DFT results

Formula & Symmetry & Method & Calculated E_gap [eV] \\
\hline
orthorhombic VWAuPt & Pmmm & HSE06 hybrid DFT & 0.00 \\